Formula  Symmetry  Method  Result
tetragonal Ga2AlBAs4  #111  SCAN+rVV10  formation energy -0.23 eV/atom
rhombohedral Li4CdN2  #166  LDA  formation energy -0.47 eV/atom
orthorhombic Au2B  #58  HSE06  formation energy 0.60 eV/atom
cubic AuGaSn  #216  HSE06  calculated band gap 0.00 eV